An In atom (with a share of the trapped electrons; neighbours O at 2.07, 2.17, 2.25 and 2.40 Å; nearest metal In at 2.92 Å; 3.01 Å from the defect) at interstitial H (charge -1; as a hydroxyl; nearest metals In at 2.5 Å, In at 2.7 Å, Zn at 2.7 Å, In at 2.7 Å and In at 2.9 Å) in reduced-density amorphous InGaZnO4 (ρ = 5.53 g cm⁻³) was studied in LAK ΔSCF on r2SCAN geometries (remark: not checked against measurements; a learned potential made the glass; metals trap two of the electrons, and in HSE06 such forms are almost never as stable as charge +1; includes a lasting rearrangement of the glass; without the cell's charged background, about 0.2 eV higher per unit of positive charge), where its core-level In 3d binding-energy shift (relative to its element's mean in the defect-free film) equals -0.17 eV.